Calculated properties

Task: estimate the DD-PBE0 result for Rh replacing Ge in lithium niobate-type zinc metagermanate (12.5% Rh) (remark: doubtful).
Answer: calculated maximum gap around the Fermi energy 2.244 eV

Task: estimate the B3LYP result for minium (trilead tetraoxide).
Answer: calculated maximum gap around the Fermi energy 2.475 eV and calculated energy gap between occupied and unoccupied states 2.475 eV
Experiment gives it a band gap of 2.14 eV (red lead).

Q: What does DFT (PBEsol) give for Ga7AlN5As3 (space group P1) (remark: doubtful: it relaxed to a cell whose proportions differ from the given one's by over 8%)?
A: The density of states within about 0.4 eV of the Fermi energy is 0.113 states/eV per atom.

Q: What does r2SCAN+rVV10 give for tetragonal intermetallic PdPt2Al (space group P4/mmm, #123) (remark: doubtful: it includes the strain energy of another functional's geometry)?
A: The formation energy referenced to the Pm-3m phases of Pt3Al and Pd3Al is -4.584 meV/atom.

Task: estimate the r2SCAN meta-GGA result for MgHf2O5 (space group Cmcm).
Answer: volume 13 Å3/atom

Task: estimate the r2SCAN meta-GGA result for monoclinic intermetallic Ca2ZnGa6 (space group C2/m, #12).
Answer: calculated E_g 0.0 eV

Q: What does HSE06 hybrid DFT give for orthorhombic BiSb3Te6(100) (space group Imm2, #44) (4.3 Å film) (remark: doubtful: it includes the strain energy of another functional's geometry)?
A: The specific surface energy is 0.1 J/m^2.

Q: What does DFT-LDA give for the (010) face of monoclinic manganese aluminum boride (MnAlB) (space group C2/m, #12) (7.3 Å film) (remark: doubtful: it includes the strain energy of another functional's geometry)?
A: The specific surface energy is 2.9 J/m^2.

Q: What does DFT (PBEsol) give for Be replacing Au in δ-AuSn (space group P63/mmc, #194) (1 in 16)?
A: The density of states within about 0.4 eV of the Fermi energy is 0.342 states/eV per atom.

Q: What does HSE06 hybrid DFT give for the (001) face of monoclinic lead aluminum titanium oxide (PbAl2TiO6) (space group C2/c, #15) (11.1 Å film)?
A: The calculated min. direct gap is 3.983 eV.

Q: What does HSE06 hybrid DFT give for the (110) surface of Co2PtNi2 (space group I4/mmm) (5.5 Å film) (remark: doubtful: the run may have ended in a false, metastable or unconverged electronic or spin state)?
A: The density of states within about 0.2 eV of the Fermi energy is 0.228 states/eV per atom, the spin polarisation near the Fermi level is 15.49 % and the largest atomic spin magnetic moment is 2.246 Bohr magnetons.

Q: What does PBEsol+D3(BJ) give for a (10-10)-cut slab of cesium lanthanum silver iodide (Cs2LaAgI6) (about 7 Å thick, with Cl for the outermost I)?
A: The calculated min. direct gap is 2.789 eV.

Q: What does HSE06 hybrid DFT give for orthorhombic zinc aluminum gallium selenide (ZnAlGaSe4) (space group Imma, #74)?
A: The calculated E_g is 1.5 eV.

Q: What does DFT (PBEsol) give for trigonal SnGe14C (space group P3m1, #156)?
A: The density of states within about 0.4 eV of the Fermi energy is 0.117 states/eV per atom.

Task: estimate the TASK result for a (11-20)-cut slab of rubidium scandium sulfide (RbScS2) (about 10 Å thick, with Cs for the outermost Rb).
Answer: electron affinity 1.4 eV

Task: estimate the r2SCAN meta-GGA result for monoclinic Mg2Zn4Se2S3Te (space group Cm, #8).
Answer: Se–neighbour distance averaged over the 4 closest atoms 2.494 Å and S–neighbour distance averaged over the 4 closest atoms 2.409 Å

Task: estimate the TASK result for cubic intermetallic CoAgAl2(110) (space group Fm-3m, #225) (8.5 Å film).
Answer: work function φ 4.5 eV

Q: What does r2SCAN+SOC give for Ir replacing Cu in hexagonal intermetallic Cu3Sn (space group P63/mmc, #194) (1 in 18)?
A: The density of states within about 0.4 eV of the Fermi energy is 0.299 states/eV per atom.

Q: What does r2SCAN+SOC give for Pb replacing Ga in tetragonal intermetallic TaPt9Ga2 (space group P4/mmm, #123) (1 in 8)?
A: The density of states within about 0.4 eV of the Fermi energy is 0.383 states/eV per atom.

Task: estimate the DFT-LDA result for the (010) surface of V2CuGa (space group P21/m) (9.4 Å film).
Answer: calculated E_g 0.0 eV

Task: estimate the PET-MAD-S 1.6 (machine-learned potential) result for rhombohedral intermetallic TaW6(10-10) (space group R-3, #148) (10.3 Å film).
Answer: specific surface energy 3.6 J/m^2

Q: What does HSE06 hybrid DFT give for Nb replacing Sc (next to 10 Al and 3 Cu) in orthorhombic intermetallic Sc2PdCuAl4 (space group Amm2, #38) (1 in 8)?
A: The substitution energy is 1.3 eV.

Q: What does r2SCAN meta-GGA give for the (11-20) surface of Si5C3 (space group P3m1) (6.3 Å film) (remark: doubtful: the gap is so narrow that the bands may be crossed or inverted)?
A: The calculated E_g is 0.1 eV.

Q: What does DFT (PBEsol) give for the (10-10) face of trigonal gallium aluminum phosphide (GaAl2P3) (space group P31m, #157) (17.3 Å film)?
A: The ionization potential (IP) is 5.6 eV.

Task: estimate the DFT-LDA result for a neutral In-on-Au antisite defect (10-fold site) in monoclinic gold indium antimonide (Au4In2Sb) (space group P21/m, #11) (28-atom cell, from the pure elements) (remark: doubtful: it includes the strain energy of another functional's geometry).
Answer: energy of formation -0.3 eV

Task: estimate the r2SCAN+SOC result for WMo5Ir4Pt2 (space group Pmm2).
Answer: density of states within about 0.4 eV of the Fermi energy 0.624 states/eV per atom

Task: estimate the HSE06 hybrid DFT result for the (11-20) face of rhombohedral rubidium lithium yttrium chloride (RbLi2YCl6) (space group R-3, #148) (13.0 Å film).
Answer: calculated E_g 6.1 eV

Q: What does HSE06 hybrid DFT give for W replacing Nb in rhombohedral titanium niobium nitride (Ti3NbN) (space group R-3m, #166) (1 in 7)?
A: The density of states within about 0.4 eV of the Fermi energy is 0.425 states/eV per atom.

Task: estimate the r2SCAN meta-GGA result for a (100)-cut slab of intermetallic PdCu3 (about 7 Å thick, with Zn for the outermost Cu).
Answer: calculated E_g 0.0 eV

Q: What does r2SCAN meta-GGA give for a neutral native Ru interstitial in cubic tantalum ruthenium boride (TaRu3B) (space group Pm-3m, #221) (40-atom cell)?
A: The maximum host-atom displacement is 0.848 Å.

Task: estimate the HSE06 hybrid DFT result for a nanosheet of monoclinic W2SeTe3 (space group P21/m, #11) (1 layer) (remark: doubtful).
Answer: ionization potential (IP) 5.2 eV

Task: estimate the HSE06 hybrid DFT result for the (110) surface of Fe2Co3Pt5 (space group P4/mmm) (5.7 Å film) (remark: doubtful: the cells may be in different spin or electronic states, so their differences needn't come from the stated change).
Answer: density of states within about 0.2 eV of the Fermi energy 0.356 states/eV per atom, spin polarisation near the Fermi level -29.35 % and largest atomic spin magnetic moment 3.645 Bohr magnetons